Calculated properties

Sr2Ta2O7 (strontium pyrotantalate) in #63
functional: DFT (r2SCAN)
computed minimum direct energy gap: 3.48 eV
expt.: band gap = 4.5 eV

Ba1 O5 Sr2 Ti1 in #123
functional: DFT (r2SCAN)
volumetric mass density: 5.28 g/cm³
formation energy ΔE_cp relative to the most competing phases: 39 meV per atom
crystal binding energy relative to isolated atoms: 5.93 eV atom⁻¹

As4 Cl2 Cu2 S3 in #11
functional: r²SCAN+rVV10
computed E_gap: 1.61 eV

gillespite-type CaCrSi4O10
functional: r²SCAN+U
formation energy: -3.04 eV atom⁻¹

B2 LiMg in Pm-3m
functional: r²SCAN+rVV10
magnetic moment: 0.00 μ_B/atom

InP–AlP alloy (15% AlP) doped with Mg to 10^18.3 cm⁻³, grown at 720 °C, anion share 0.9 and a hydrogen partial pressure of 10^−1 bar, with a post-growth anneal at 550 °C
functional: r²SCAN
remark: in holes, at the solubility limit
log10 of the doping limit per cubic centimeter: 17.81

fluorite-type PtGa2
functional: DFT (r2SCAN)
formation energy: -0.63 eV atom⁻¹

ThAu2 in P6/mmm, (0001) surface
functional: DFT (PBE)
surface energy: 1.04 J/m^2